Simulation summary

Formula & System & Functional & Energy of a vacancy of Al with the RPA's correction [eV] \\
\hline
211 MAX phase Cr$_{2}$AlC & neutral Al vacancy (V$_{Al}$) & the RPA on a vacancy (on r²SCAN's orbitals, as a correction to PBEsol) & 1.99 \\